{"compound": "V at an Ru site in a-Ru37Ta37N26", "system": "average over sites", "method": "r2SCAN meta-GGA", "remark": "not checked against measurements; a learned potential made the glass; only 2 sites gave a value; sites were chosen for an easy hop of the host's atom", "energy barrier for hopping into an adjacent Ru vacancy [eV]": 1.05}
{"compound": "Ta at an Ru site in a-Ru72B28", "system": "average over sites", "method": "PBEsol on r2SCAN geometries", "remark": "not checked against measurements; a learned potential made the glass; only 2 sites gave a value; sites were chosen for an easy hop of the host's atom", "energy barrier for hopping into an adjacent Ru vacancy [eV]": 0.71}
{"compound": "Zr on Ru's site in amorphous Ru50Ti50", "system": "mean over sites", "method": "RPBE on r2SCAN geometries", "remark": "not checked against measurements; a learned potential made the glass; only 1 site gave a value; sites were chosen for an easy hop of the host's atom", "energy barrier for hopping into an adjacent Ru vacancy [eV]": 0.21}